Simulation summary

## triclinic SrCa3N4H2 (space group P1, No. 1)
r2SCAN results
D(E) averaged from about 0.4 eV below to about 0.4 eV above E_F: 0.343 states/eV per atom
frequency of the highest optical mode at Γ in the computed cell: 1272 cm^-1
mixing energy relative to Sr2N2H and Ca2N2H in the C2/c structure: 5.770 meV/atom

## Nb6C2ON3 (space group Cm)
r2SCAN results
D(E) averaged from about 0.4 eV below to about 0.4 eV above E_F: 0.147 states/eV per atom

## orthorhombic Ta2NbAl9 (space group Fmmm, No. 69)
r2SCAN-L results
D(E) averaged from about 0.4 eV below to about 0.4 eV above E_F: 0.174 states/eV per atom

## orthorhombic Nb2VIr (space group Ama2, No. 40)
r2SCAN results
D(E) averaged from about 0.4 eV below to about 0.4 eV above E_F: 0.766 states/eV per atom
frequency of the highest optical mode at Γ in the computed cell: 321.2 cm^-1
mixing energy relative to Nb3Ir and V3Ir in the Pm-3n structure: 50.33 meV/atom

## rhombohedral Ge3In2S6 (space group R3m, No. 160)
rVV10 results
D(E) averaged from about 0.4 eV below to about 0.4 eV above E_F: 0.204 states/eV per atom
polycrystalline shear modulus in the Voigt-Reuss-Hill approximation: 18.68 GPa
Hill Young's modulus E_H: 48.48 GPa
elastic stiffness c11: 91.55 GPa
elastic stiffness c12: 38.48 GPa
elastic stiffness c13: 24.86 GPa

## orthorhombic AuZn (space group Pmma, No. 51)
BEEF-vdW results
D(E) averaged from about 0.4 eV below to about 0.4 eV above E_F: 0.248 states/eV per atom
frequency of the highest optical mode at Γ in the computed cell: 157.6 cm^-1

## hexagonal NbS2 (niobium(IV) sulfide) (space group P6_3/mmc, No. 194)
SCAN+rVV10 results
D(E) averaged from about 0.4 eV below to about 0.4 eV above E_F: 0.577 states/eV per atom

## monoclinic TaSn3Se8 (space group P2/m, No. 10)
r2SCAN results
D(E) averaged from about 0.4 eV below to about 0.4 eV above E_F: 0.193 states/eV per atom

## monoclinic Pd6Ag3AuSn2 (space group Cm, No. 8)
AM05 results
D(E) averaged from about 0.4 eV below to about 0.4 eV above E_F: 0.312 states/eV per atom

## TaNb2Mo2Rh (space group I4mm)
r2SCAN results
D(E) averaged from about 0.4 eV below to about 0.4 eV above E_F: 0.648 states/eV per atom
frequency of the highest optical mode at Γ in the computed cell: 264.2 cm^-1
mixing energy relative to Ta3Mo2Rh and Nb3Mo2Rh in the P4/mmm structure: 0.473 meV/atom

## tetragonal YZr2Rh2Pt (space group I4/mmm, No. 139)
PBEsol results
D(E) averaged from about 0.4 eV below to about 0.4 eV above E_F: 0.785 states/eV per atom
frequency of the highest optical mode at Γ in the computed cell: 203.2 cm^-1

## orthorhombic CrW3Si8 (space group C222, No. 21)
HSE06 results
D(E) averaged from about 0.4 eV below to about 0.4 eV above E_F: 0.183 states/eV per atom
frequency of the highest optical mode at Γ in the computed cell: 469.6 cm^-1

## trigonal W4Nb2C3Si3 (space group P3m1, No. 156)
r2SCAN+SOC results
D(E) averaged from about 0.4 eV below to about 0.4 eV above E_F: 0.426 states/eV per atom

## monoclinic Ag3Cd2BiO6 (space group C2/m, No. 12), (010) in-plane biaxial strain of -3%
LDA results
D(E) averaged from about 0.4 eV below to about 0.4 eV above E_F: 0.225 states/eV per atom
E(ε) − E(0): 18.80 meV/atom
average in-plane stress (σ_xx + σ_yy)/2 (tensile > 0): -6.628 GPa

## monoclinic BaYAg4 (space group C2/m, No. 12)
HSE06 results
D(E) averaged from about 0.4 eV below to about 0.4 eV above E_F: 0.527 states/eV per atom

## orthorhombic SrFeCoSi2 (space group F222, No. 22)
r2SCAN results
D(E) averaged from about 0.4 eV below to about 0.4 eV above E_F: 0.550 states/eV per atom

## rhombohedral VMo2N3 (space group R32, No. 155)
HSE06 results
D(E) averaged from about 0.4 eV below to about 0.4 eV above E_F: 0.407 states/eV per atom

## tetragonal CrCo4 (space group I4/m, No. 87)
LDA (VWN) results
remark: doubtful
D(E) averaged from about 0.4 eV below to about 0.4 eV above E_F: 1.511 states/eV per atom
spin polarization near E_F: -29.14 %
largest single-site spin moment (m_max): 1.226 μ_B

## SrMn2P2 (space group Fmmm)
TASK results
D(E) averaged from about 0.4 eV below to about 0.4 eV above E_F: 0.584 states/eV per atom
spin polarization near E_F: 8.19 %
largest single-site spin moment (m_max): 3.033 μ_B

## orthorhombic SrPdAs (space group Cmcm, No. 63)
HSE06 results
remark: doubtful
D(E) averaged from about 0.4 eV below to about 0.4 eV above E_F: 0.380 states/eV per atom

## MgCuZnCdSe4 (space group I-4)
LDA results
D(E) averaged from about 0.4 eV below to about 0.4 eV above E_F: 0.578 states/eV per atom

## Co2HfGa (space group P4/mmm)
LDA results
D(E) averaged from about 0.4 eV below to about 0.4 eV above E_F: 0.736 states/eV per atom

## hexagonal MoNb5N6 (space group P-62m, No. 189)
rev-vdW-DF2 results
D(E) averaged from about 0.4 eV below to about 0.4 eV above E_F: 0.224 states/eV per atom

## rhombohedral Ni2PtAg3Bi6 (space group R-3, No. 148)
PBEsol results
D(E) averaged from about 0.4 eV below to about 0.4 eV above E_F: 0.405 states/eV per atom
polycrystalline shear modulus in the Voigt-Reuss-Hill approximation: 26.12 GPa
Hill Young's modulus E_H: 71.11 GPa
frequency of the highest optical mode at Γ in the computed cell: 173.7 cm^-1
mixing energy relative to PtAgBi2 and NiAgBi2 in the P-3m1 structure: 1.573 meV/atom
ν_VRH: 0.361

## tetragonal SrCa3Rh4Sn4 (space group I4mm, No. 107)
HISS results
D(E) averaged from about 0.4 eV below to about 0.4 eV above E_F: 0.441 states/eV per atom
mixing energy relative to SrRhSn and CaRhSn in the P4/nmm structure: 3.900 meV/atom

## tetragonal Fe2CoNiPd4P4 (space group I-42m, No. 121)
PBEsol results
D(E) averaged from about 0.4 eV below to about 0.4 eV above E_F: 0.399 states/eV per atom

## TaNb3Pt (space group Cm)
r2SCAN results
D(E) averaged from about 0.4 eV below to about 0.4 eV above E_F: 0.826 states/eV per atom
frequency of the highest optical mode at Γ in the computed cell: 233.5 cm^-1
mixing energy relative to Nb4Pt and Ta4Pt in the C2/m structure: -5.705 meV/atom

## hexagonal ZrNbN2 (space group P-6, No. 174), at the lattice parameters of ZrWN2
PBEsol results
D(E) averaged from about 0.4 eV below to about 0.4 eV above E_F: 0.410 states/eV per atom

## MgTi2O4 spinel (space group Fd-3m, No. 227)
r2SCAN+rVV10 results
D(E) averaged from about 0.4 eV below to about 0.4 eV above E_F: 0.588 states/eV per atom

## cubic Ga4Sb3P (space group P-43m, No. 215)
optB88-vdW results
D(E) averaged from about 0.4 eV below to about 0.4 eV above E_F: 0.078 states/eV per atom

## Ge2SSe3 (space group Pmn21)
r2SCAN+D3(BJ) results
D(E) averaged from about 0.4 eV below to about 0.4 eV above E_F: 0.233 states/eV per atom

## Co2NiCu3Sn6 (space group R-3)
r2SCAN results
D(E) averaged from about 0.4 eV below to about 0.4 eV above E_F: 0.529 states/eV per atom
frequency of the highest optical mode at Γ in the computed cell: 247.1 cm^-1
mixing energy relative to NiCuSn2 and CoCuSn2 in the P-3m1 structure: -0.650 meV/atom